Simulation summary

Crystal, Space group, Case, Method, Remark, Result
SnSe2 (stannic selenide), "Pa-3, no. 205", -, LDA, doubtful, density of states N(E) averaged over approximately EF ± 0.4 eV 0.533 states/eV per atom
ScNi3Ga2, "P63/mmc, no. 194", -, LDA, -, density of states N(E) averaged over approximately EF ± 0.4 eV 0.512 states/eV per atom
CoPd2, "Immm, no. 71", parallel spin alignment, GGA-PBEsol, -, density of states N(E) averaged over approximately EF ± 0.4 eV 1.124 states/eV per atom; spin polarization near EF -64.51 %; maximum spin magnetic moment on a single atom 2.009 μB
D024 TiPt3, -, shear strain of +1.12% between the [0001] and [11-20] directions, r²SCAN, -, density of states N(E) averaged over approximately EF ± 0.4 eV 0.500 states/eV per atom; energy relative to the unstrained structure 0.562 meV/atom; shear stress component 1.052 GPa